First-principles data

1. F diffusion along the Σ3 (110) twist grain boundary in bcc W: r2SCAN meta-GGA (remark: this method missed its lab check) segregation energy from its most stable site in bulk W (negative if bound) -1.07 eV